{"formula": "monoclinic Zn2Hg2Se3Te", "sg": "Pm", "case": "+2.4% uniaxial strain parallel to [100]", "xc": "PBEsol", "maximum first-shell bond length around tellurium [Å]": 2.763, "average lateral strain [%]": -0.750}
{"formula": "beta-molybdenum ditelluride", "case": "biaxially strained by -1.6% in the (001) plane", "xc": "PBE+D3(BJ)", "maximum first-shell bond length around tellurium [Å]": 2.785, "lattice strain Δd/d_0 of the (001) planes [%]": 2.242}
{"formula": "monoclinic Zr2TiSnTe8", "sg": "P2/m", "case": "+3% uniaxial strain parallel to [100]", "xc": "PBE+D3(BJ)", "maximum first-shell bond length around tellurium [Å]": 3.050, "average lateral strain [%]": -0.497}
{"formula": "orthorhombic In8SeSTe6", "sg": "Cmm2", "xc": "r2SCAN", "maximum first-shell bond length around tellurium [Å]": 2.834}
{"formula": "HgZnSTe", "sg": "Pmm2", "case": "+1.6% biaxial strain in the (001) plane", "xc": "PBE", "maximum first-shell bond length around tellurium [Å]": 2.829, "lattice strain Δd/d_0 of the (001) planes [%]": -2.003}
{"formula": "Ge3Sb2S3Te3", "sg": "Cm", "case": "-0.75% biaxial strain in the (100) plane", "xc": "r2SCAN", "maximum first-shell bond length around tellurium [Å]": 3.360, "lattice strain Δd/d_0 of the (100) planes [%]": 0.430}
{"formula": "MnZn2Te3", "sg": "Cm", "case": "-0.8% uniaxial strain along [100]", "xc": "PBE", "maximum first-shell bond length around tellurium [Å]": 2.722, "average lateral strain [%]": 0.230}
{"formula": "orthorhombic Mg2CdZn2Te5", "sg": "Imm2", "case": "biaxially strained by +1.5% in the (010) plane", "xc": "r2SCAN", "maximum first-shell bond length around tellurium [Å]": 2.844, "lattice strain Δd/d_0 of the (010) planes [%]": -1.139}
{"formula": "monoclinic Pb6S3SeTe2", "sg": "C2/m", "case": "-0.8% uniaxial strain parallel to [100]", "xc": "PBE", "maximum first-shell bond length around tellurium [Å]": 3.246, "average lateral strain [%]": 0.266}
{"formula": "monoclinic GST", "sg": "Cm", "case": "-2.4% uniaxial strain parallel to [001]", "xc": "PBEsol", "maximum first-shell bond length around tellurium [Å]": 3.193, "average lateral strain [%]": 0.411}
{"formula": "monoclinic ZnCd2Hg3S3Te3", "sg": "Cm", "case": "biaxially strained by -1% in the (001) plane", "xc": "r2SCAN", "maximum first-shell bond length around tellurium [Å]": 2.825, "lattice strain Δd/d_0 of the (001) planes [%]": 0.809}
{"formula": "Mo4Se3Te5", "sg": "Pm", "case": "+2% uniaxial strain along [010]", "xc": "rVV10", "maximum first-shell bond length around tellurium [Å]": 2.839, "average lateral strain [%]": -0.822}
{"formula": "LaYTe6", "sg": "Amm2", "xc": "PBE+D3(BJ)", "maximum first-shell bond length around tellurium [Å]": 3.376}
{"formula": "monoclinic ordered SnSe0.5Te0.5", "sg": "Cm", "case": "-0.75% uniaxial strain parallel to [001]", "xc": "PBEsol", "maximum first-shell bond length around tellurium [Å]": 3.224, "average lateral strain [%]": 0.234}
{"formula": "orthorhombic rhodium ditelluride", "sg": "Pnnm", "case": "+0.5% uniaxial strain parallel to [010]", "xc": "PBEsol", "maximum first-shell bond length around tellurium [Å]": 2.963, "average lateral strain [%]": -0.160}
{"formula": "monoclinic CdZn3Se2Te2", "sg": "Pm", "case": "biaxially strained by +2.4% in the (001) plane", "xc": "r2SCAN", "maximum first-shell bond length around tellurium [Å]": 2.813, "lattice strain Δd/d_0 of the (001) planes [%]": -1.624}
{"formula": "triclinic Te4Se5", "sg": "P1", "xc": "PBEsol", "maximum first-shell bond length around tellurium [Å]": 3.268}
{"formula": "monoclinic Pb2Ge2Se3Te3", "sg": "Cm", "case": "biaxially strained by +1.5% in the (001) plane", "xc": "rVV10", "maximum first-shell bond length around tellurium [Å]": 3.714, "lattice strain Δd/d_0 of the (001) planes [%]": -2.250}
{"formula": "Cd3MnTe4", "sg": "Pmm2", "case": "+3% biaxial strain in the (001) plane", "xc": "r2SCAN", "maximum first-shell bond length around tellurium [Å]": 2.862, "lattice strain Δd/d_0 of the (001) planes [%]": -4.216}
{"formula": "monoclinic Ge8S3Se2Te3", "sg": "C2/m", "case": "under an applied pressure of 1.5 GPa", "xc": "r2SCAN", "maximum first-shell bond length around tellurium [Å]": 3.010, "volumetric change [%]": -4.572}
{"formula": "orthorhombic manganese telluride", "sg": "Cmcm", "xc": "PBEsol", "maximum first-shell bond length around tellurium [Å]": 2.841}
{"formula": "monoclinic CdIn2Se2Te2", "sg": "C2", "case": "-3% uniaxial strain parallel to [100]", "xc": "PBE", "maximum first-shell bond length around tellurium [Å]": 2.851, "average lateral strain [%]": 0.813}
{"formula": "orthorhombic ordered Mg0.4Hg0.6Te", "sg": "Imm2", "xc": "PBEsol", "maximum first-shell bond length around tellurium [Å]": 2.827}
{"formula": "monoclinic SnGe6SeTe6", "sg": "Cm", "case": "+4.5% uniaxial strain parallel to [100]", "xc": "PBE", "maximum first-shell bond length around tellurium [Å]": 3.441}